First-principles data

DFT-r2SCAN gives Zr–Al–Si glass (51 at.% Zr, 28 at.% Al and 21 at.% Si) (remark: a learned potential made the glass; this method failed its lab check) a κ_tot(300 K) of 3.86 W m-1 K-1, an electronic contribution to the thermal conductivity at room temperature of 3.33 W m-1 K-1 and a vibrational thermal conductivity at room temperature of 0.53 W m-1 K-1.